formula  space group  case  method  remark  result
low-density amorphous InGaZnO4 (5.24 g/cm³)  -  O atom (bonded to 1 In and 3 Zn; 3.07 Å from the defect) at an O vacancy (charge 0; the missing O was bonded to 1 Ga and 2 Zn; nearest metals Ga at 1.6 Å, Zn at 1.7 Å, Zn at 2.1 Å, Zn at 2.9 Å and Ga at 3.0 Å)  DFT-r2SCAN  not checked against measurements; a learned potential made the glass; includes a lasting rearrangement of the glass; with the core hole its sign may differ  initial-state O 1s core-level binding energy shift relative to the O average in the defect-free film -0.18 eV; initial-state O 1s core-level shift (CLS) from the same atom's binding energy in the pristine structure -0.10 eV
bare, unpassivated (110) RuAl  -  surface Ru atom (bonded to H, 6 Al and 4 Ru, and to Si of the adsorbate; 0.1 Å above the adsorbate-free surface's top heavy atom; one of 2 alike) beside reacted SiH3Cl (split into SiH (on Ru), 2 × H (on Ru) and Cl (on Al and Ru)), at a coverage of 1.00/nm²  r2SCAN ΔSCF on r2SCAN+rVV10 geometries  its lab check passed, but had no case like this; its calibration, in a metal, may not carry over; other products may be lower  Ru 3d5/2 XPS peak position on a Fermi-referenced binding-energy scale calibrated with one measured line 279.05 eV
monoclinic ZrO2  P21/c  interstitial F next to interstitial H, in its lowest form at each charge  DFT-HSE06  not checked against measurements  (+/0) defect level above the top of the valence band 0.97 eV; pressure derivative of the (+1/0) level position above the valence-band maximum 13 meV/GPa; ∂(E_CBM − ε(+1/0))/∂P -17 meV/GPa
cobalt disilicide (CoSi2)  #225  (110)-oriented surface, fluorite-type structure, 16.9 Å slab, relaxed in the 1×1 cell, cut between atomic planes 1.88 Å apart, with Co and Si outermost on both sides, for the outermost Co atom  DFT-r2SCAN  -  outward relaxation relative to the bulk-terminated position 0.02 Å; in-plane displacement from the bulk position 0.00 Å; Bader charge -0.81 e; shortest Co-Si interatomic distance 2.298 Å
stack of amorphous Al2O3 on monolayer WSe2  -  at interface 1  TASK  one small model of the interface; the same calculation in HSE06 missed its lab check  valence band offset (VBM of monolayer WSe2 less that of amorphous Al2O3) 1.90 eV; conduction band offset (CBM of amorphous Al2O3 less that of monolayer WSe2) 2.72 eV
(111) superlattice composed of the perovskites SrTiO3 and CaZrO3  -  1 and 1 cation planes in turn, stress-free, space group Pc, pseudocubic axes a ≤ b ≤ c  DFT (LDA)  not checked against measurements; the cell is polar, so this may be a frozen ferroelectric's response; omits the quantum motion that keeps real SrTiO3 non-polar  ionic polarization calculated from formal charges 3.1 μC/cm2
OH-covered a-SiO2 with 4.1 OH nm⁻²  -  reaction O-H* + SiHMe(OEt)2 → O-SiHMe(OEt)* + EtOH (first ligand exchange), slab model with a 1.45 nm² lateral cell  rev-vdW-DF2//r2SCAN+rVV10  not checked against measurements; one patch of a glass that a learned potential made  binding energy before reaction (negative if bound) -1.21 eV; energy change on going from the separated reactants to the separated products -0.65 eV; ΔE_rxn from the separated reactants to the separated products, at the most favourable site found -0.84 eV; pre-desorption reaction energy, from separated reactants to adsorbed products -1.16 eV; E_des of the gaseous product 0.51 eV
GaAs  F-43m  Tl on Ga's site at the intrinsic stacking fault on (111), charge 0  HSE06 on r2SCAN geometries (VASP)  not checked against measurements  E_seg at the site nearest the fault plane, negative for binding -0.032 eV